Simulation summary

tetragonal TiSrLi2O4 (#121), constrained to the Li2BaTiO4 lattice / r²SCAN / low-frequency dielectric constant 12.4
triclinic Al2BeTe3Se (#1) / r²SCAN / low-frequency dielectric constant 9.0
monoclinic GaInCdSe2Te2 (#5) / r2SCAN+D4 / low-frequency dielectric constant 10.7
CsRbCa2As2 (P4mm) / GGA-PBEsol / low-frequency dielectric constant 12.8
tetragonal CaCsP (#129), +1% biaxial strain in (001), no Poisson relaxation / r²SCAN / low-frequency dielectric constant 12.0
rhombohedral YLi2RbCl6 (#148), at a pressure of 6 GPa / r2SCAN+D3(BJ)-ATM / low-frequency dielectric constant 6.8
tetragonal Zr3GeO8 (#121) / GGA-PBEsol / low-frequency dielectric constant 24.6
monoclinic Cu2MgSiSSe3 (#8) / GGA-PBEsol (remark: doubtful) / low-frequency dielectric constant 10.4